[DD-r2SCAN] AlN, sulfur–titanium defect pair (S_N–Ti_Al), most stable geometry for each charge state (remark: not checked against measurements): V_rel (q = 0) = 17.5 Å^3, slope of the defect formation energy versus biaxial strain in the (001) plane (tensile positive) for charge state 0 = -421 meV/%, strain coefficient of the formation energy for uniaxial stress along [100], tension positive, charge state q = 0 = -150 meV/%